Simulation summary

Na2ZnO2 (space group Ibam) by DFT-r2SCAN => net spin moment 0.0 Bohr magnetons per atom
hexagonal Rb2LiWCl6 (space group P-6m2, hexagonal) by DFT-r2SCAN => net spin moment 0.0 Bohr magnetons per atom
CdC2O4 (space group I41/amd) by r²SCAN+rVV10 => net spin moment 0.0 Bohr magnetons per atom
trigonal Y2Mg3PdSb4 (space group P-3m1, trigonal) by r²SCAN+rVV10 => net spin moment 0.0 Bohr magnetons per atom
cubic CsRbNaSb (space group F-43m, cubic) by r²SCAN+rVV10 => net spin moment 0.0 Bohr magnetons per atom
monoclinic RbRu2O5(OH) (space group Cm, monoclinic) by r²SCAN+rVV10 => net spin moment 0.0 Bohr magnetons per atom
rhombohedral Ca3La3Cr2N7 (space group R3, rhombohedral) by DFT-r2SCAN => net spin moment 0.0 Bohr magnetons per atom
rhombohedral Mg4N2Se (space group R-3m, rhombohedral) by r²SCANh => net spin moment 0.0 Bohr magnetons per atom
rhombohedral AcAlF6 (space group R-3, rhombohedral) by r²SCAN+rVV10 => net spin moment 0.0 Bohr magnetons per atom
LiNiO2 (space group P2/c) by PBE+U => net spin moment 0.2 Bohr magnetons per atom
orthorhombic thallium monosulfide (TlS) (space group Pnma, orthorhombic) by DFT-r2SCAN => net spin moment 0.0 Bohr magnetons per atom
orthorhombic TlYF6 (space group Amm2, orthorhombic) by DFT-r2SCAN => net spin moment 0.0 Bohr magnetons per atom
rhombohedral NiCoF6 (space group R-3, rhombohedral) by r²SCAN+U => net spin moment 0.4 Bohr magnetons per atom
tetragonal Si(O2)2 (space group I4_1/amd, tetragonal) by DFT-r2SCAN => net spin moment 0.0 Bohr magnetons per atom
orthorhombic ReOsB6 (space group Imm2, orthorhombic) by DFT-PBE => net spin moment 0.0 Bohr magnetons per atom
BaSnF4 (space group P4/nmm) by DFT-r2SCAN => net spin moment 0.0 Bohr magnetons per atom